DFT results

At the r²SCAN level, Hf7Ge3O20 [C2/c] shows a density of 9.25 g/cm³, an energy above competing phases of 18 meV/atom and a cohesive energy of 6.97 eV/atom.
At the r²SCAN level, W3Ru4B3 [P63mc] shows a density of 13.75 g/cm³, an energy above competing phases of 8 meV/atom, a cohesive energy of 7.00 eV/atom and a states at Fermi level of 0.60 per eV per atom.
At the r²SCAN level, YScIr4B4 [F222] shows a density of 11.05 g/cm³, a cohesive energy of 6.91 eV/atom and a states at Fermi level of 0.51 per eV per atom.
At the r²SCAN+rVV10 level, Rb2PdI3Cl [Amm2] shows a density of 4.14 g/cm³, an energy above competing phases of 34 meV/atom and a cohesive energy of 2.91 eV/atom.
According to r²SCAN, RbNiAlF7 [P4mm] has a density of 3.78 g/cm³, a cohesive energy of 4.46 eV/atom and a states at Fermi level of 0.07 per eV per atom.
Experimentally, CdTiO3 (orthorhombic, Pnma) has a density of 6.5 g/cm³ (298 K). According to r²SCAN, CdTiO3 [P21/c] has a density of 5.80 g/cm³ and a cohesive energy of 5.34 eV/atom.
According to r²SCAN, KPt4Ge2 [R-3m] (spin polarization neglected) has a density of 11.36 g/cm³, a cohesive energy of 4.93 eV/atom and a states at Fermi level of 0.348 per eV per atom.
According to r²SCAN, K4CuO4 [P-1] has a density of 2.93 g/cm³ and a cohesive energy of 3.20 eV/atom.
In the lab, Na3VF6 (P21/c) shows a density of 3.09 g/cm³ (cryolite, powder). According to r²SCAN+U, Na3VF6 [P21/c] has a density of 3.15 g/cm³ and an energy above competing phases of -21 meV/atom.
At the PBE level, SrLa2ZnO5 [I4/mcm] shows a density of 6.22 g/cm³, an energy above competing phases of 58 meV/atom and a cohesive energy of 5.74 eV/atom.
At the r²SCAN+U level, K2MgFeF6 [P4/mmm] shows a density of 3.40 g/cm³ and an energy above competing phases of 4 meV/atom.
Measurements on Ca2B2O5 (P21/c) find a density of 2.85 g/cm³. According to r²SCAN, Ca2B2O5 [P-1] has a density of 2.75 g/cm³, an energy above competing phases of 2 meV/atom and a cohesive energy of 6.48 eV/atom.